DFT results

crystal	system	method	remark	hafnium 4f7/2 core-electron binding energy shift (ΔCEBE) from the same level in the substrate [eV]	Hf 4f7/2 initial-state shift vs. the substrate line [eV]	final-state contribution to the Hf 4f7/2 core-level shift relative to the substrate peak [eV]
HfO$_2$(001) (monoclinic, fluorinated, bridging F: 7.6 nm⁻²)	surface Hf atom (bonded to 4 O and 2 F, and to Cl of the adsorbate; 1.0 Å below the adsorbate-free surface's top heavy atom) beside intact adsorbed ZrCl4, surface concentration Γ = 0.95 nm⁻²	r2SCAN ΔSCF on r2SCAN+rVV10 geometries	its lab check passed, but had no case like this; one of several forms of this termination; the surface is metastable, as it has a lower form; less sure for a transition metal in a compound	0.05	-0.15	0.20